DFT (PBEsol) predicts that Hg2 Se4 Te1 Zn3 (R3m) (ε_biax = -1% in the (0001) plane) has an energy difference ΔE with respect to the unstrained lattice of 1.563 meV per atom and an average in-plane stress (σxx + σyy)/2 (tensile > 0) of -0.955 GPa.

MACE-MPA-0 (machine-learned potential) predicts that Y2CoPtB (P4/mmm) (+1.5% biaxial strain in the (110) plane) has a mean atomic volume of 18.9 A^3/atom.